Q: What does r2SCAN+rVV10 give for a threefold-coordinated Si atom with one dangling bond and three O neighbours, near the interface between SiO<sub>2</sub> and Si<sub>0.75</sub>Ge<sub>0.25</sub>(110) strained to the Si lattice (4.3 Å into the amorphous SiO2 from interface 2, total charge 0, reaction: Si• + H2 → Si-H + H) (remark: one path at one site in one model; the same calculation in HSE06 missed its lab check)?
A: The ΔE<sub>TS</sub> vs. DB⁰ + H<sub>2</sub>(g) is 0.44 eV and the E(separated products) − E(separated reactants) is 0.40 eV.

Task: estimate the DFT-r2SCAN result for a dangling bond on an N atom bonded to three Ga, near Si<sub>3</sub>N<sub>4</sub>/polar-GaN interfaces (0.8 Å into the GaN from interface 2, the N face, (000-1), of GaN against Si3N4, total charge 0, reaction: N• + H2 → N-H + H) (remark: one path at one site in one model; the released atom ends up bonded, not free; not checked against measurements).
Answer: ΔE<sub>TS</sub> vs. DB⁰ + H<sub>2</sub>(g) 0.57 eV and E(separated products) − E(separated reactants) -0.16 eV

Task: estimate the LC-ωPBE result for a Ge dangling bond (backed by three Ge) near the interface of GeO2 on Ge(001) (1.5 Å into the Ge from interface 2, total charge 0, reaction: Ge• + H2 → Ge-H + H) (remark: one path at one site in one model; the released atom ends up bonded, not free; more than one step, with one saddle converged; not checked against measurements).
Answer: ΔE<sub>TS</sub> vs. DB⁰ + H<sub>2</sub>(g) 1.89 eV

Task: estimate the DFT-r2SCAN result for a dangling bond on an N atom bonded to three Ga, near SiO<sub>2</sub>/polar-GaN interfaces (0.8 Å into the GaN from interface 2, the N face, (000-1), of GaN against SiO2, total charge 0, reaction: N• + H2 → N-H + H) (remark: one path at one site in one model; not checked against measurements).
Answer: ΔE<sub>TS</sub> vs. DB⁰ + H<sub>2</sub>(g) 0.62 eV, final-state energy relative to the isolated neutral dangling bond and gas-phase H<sub>2</sub> -0.03 eV and E(separated products) − E(separated reactants) -0.18 eV

Task: estimate the DFT-r2SCAN result for a near-interface N dangling bond with mixed back bonds (two Ga, one Al) for Si<sub>3</sub>N<sub>4</sub> on polar-oriented Al<sub>0.25</sub>Ga<sub>0.75</sub>N (0.8 Å into the Al0.25Ga0.75N from interface 2, the N face, (000-1), of Al0.25Ga0.75N against Si3N4, total charge 0, reaction: N• + H2 → N-H + H) (remark: one path at one site in one model; the released atom ends up bonded, not free; more than one step, with one saddle converged; not checked against measurements).
Answer: ΔE<sub>TS</sub> vs. DB⁰ + H<sub>2</sub>(g) 0.46 eV

Q: What does RPBE give for a trivalent silicon defect bonded to three oxygen atoms near the SiO<sub>2</sub>/Si(001) interface in model 2 (2.6 Å into the amorphous SiO2 from interface 1, total charge 0, reaction: Si• + H2 → Si-H + H) (remark: one path at one site in one model; the same calculation in HSE06 missed its lab check)?
A: The ΔE<sub>TS</sub> vs. DB⁰ + H<sub>2</sub>(g) is 1.04 eV and the E(separated products) − E(separated reactants) is 0.54 eV.

Q: What does HISS give for a near-interface Si dangling-bond defect (two Ge neighbors, one Si neighbor) in HfO<sub>2</sub>/SiO<sub>2</sub>/strained Si<sub>0.75</sub>Ge<sub>0.25</sub>(001) (lattice-matched in plane to Si) (0.6 Å into the Si0.75Ge0.25 from interface 4, the lower (001) face of Si0.75Ge0.25 against SiO2, total charge 0, reaction: Si• + H2 → Si-H + H) (remark: one path at one site in one model; the released atom ends up bonded, not free; an end point may not be fully relaxed; more than one step, with one saddle converged; the same calculation in HSE06 missed its lab check)?
A: The ΔE<sub>TS</sub> vs. DB⁰ + H<sub>2</sub>(g) is 1.34 eV.

Task: estimate the r2SCAN+rVV10 result for an As dangling bond (backed by one As, one Ga and one In) near the interface of Al2O3 on As-terminated In0.5Ga0.5As(001) (1.4 Å into the In0.5Ga0.5As from interface 2, the lower As-terminated (001) face of In0.5Ga0.5As against Al2O3, total charge 0, reaction: As• + H2 → As-H + H) (remark: one path at one site in one model; a route with other bond changes is lower; the released atom ends up bonded, not free; a doubtful saddle; no saddle lies above both ends; not checked against measurements).
Answer: ΔE<sub>TS</sub> vs. DB⁰ + H<sub>2</sub>(g) 0.40 eV